Calculated properties

Q: What does HSE06 on r2SCAN+rVV10 geometries give for a slab model of the orthorhombic Pca21 ZrO<sub>2</sub> (010) surface (free-standing, 6 cation layers) (polar c direction, relaxed lateral lattice parameters, as-cut area basis, both faces bare) (remark: not checked against measurements)?
A: The specific surface energy (mean of both faces) is 1.72 J m-2, the ΔE vs. bulk monoclinic (P21/c) is 543.6 meV per cation, the bulk energy difference ΔE, parent phase minus monoclinic (P21/c) phase is 62.7 meV per cation and the absolute vacuum-level difference between the two surfaces is 0.00 eV.

Task: estimate the PBEsol on r2SCAN+rVV10 geometries result for a free-standing (111) film of 5 cation layers cut from polar orthorhombic (Pca21) Hf0.5Zr0.5O2 (polar axis c, Hf and Zr in alternate planes, with 1 × (OH⁻ added on the positive face and H⁺ added on the negative face) per 45 Å² cell) (remark: not checked against measurements).
Answer: specific surface energy (mean of both faces, relative to the crystal and free H2O at 0 K) 0.97 J m-2, excess energy over the bulk monoclinic (P21/c) polymorph and free H<sub>2</sub>O molecules at 0 K 328.8 meV per cation, bulk energy difference ΔE, parent phase minus monoclinic (P21/c) phase 55.2 meV per cation and adsorption energy ΔE<sub>ads</sub> of H<sub>2</sub>O on the bare slab, normalized per pair of surface charges added (negative if stabilizing) -2.180 eV

Q: What does one-shot HSE06 on r2SCAN+rVV10 orbitals and geometries give for a freestanding HfO<sub>2</sub> membrane with (-101) faces and 8 cation layers, derived from the monoclinic P21/c polymorph (+3% in-plane biaxial strain, unpassivated) (remark: not checked against measurements)?
A: The specific surface energy (mean of both faces, relative to the equally strained crystal) is 1.33 J m-2, the energy with respect to strain-free monoclinic bulk (P21/c) is 461.4 meV per cation and the energy of the equally strained parent crystal relative to the unstrained bulk monoclinic (P21/c) phase is 78.3 meV per cation.